Simulation summary

- Au3TlTiS4 (P-43m): vdW-DF-cx direction-averaged hole mass mh (harmonic mean) 0.457 m0
- ordered Zr0.25Ti0.75Se2 (R-3m): LDA D(E) averaged from about 0.4 eV below to about 0.4 eV above EF 0.307 states/eV per atom